| compound | space group | case | theory | result |
|---|---|---|---|---|
| monoclinic NbLi3O4 | P2/c | antisite Li on the Nb sublattice | r²SCAN with HSE06 band edges | no. of unpaired electrons for defect charge +3 1; no. of unpaired electrons for defect charge +2 0.00; no. of unpaired electrons for defect charge +1 1; no. of unpaired electrons for defect charge 0 0.00; no. of unpaired electrons for defect charge -1 1; no. of unpaired electrons for defect charge -2 0.00 |
| orthorhombic NiLa3Si3(011) surface | Imm2 | outermost layer La, subsurface Si and Ni | r2SCAN | electron work function 2.81 eV |
| monoclinic CoSr2F6(001) surface | P21/c | outermost layer F, subsurface Sr2F2, from the bulk band edges | r²SCAN+U | ionization potential 6.68 eV |
| orthorhombic LaInO3 | Pnma | interstitial O, in the growth that favours it most | r²SCAN with HSE06 band edges | formation energy at the VBM for charge state +2 1.79 eV; formation energy at the VBM for charge state +1 1.84 eV; formation energy at the VBM for charge state 0 2.59 eV; formation energy at the VBM for charge state -1 5.08 eV; formation energy at the VBM for charge state -2 7.09 eV |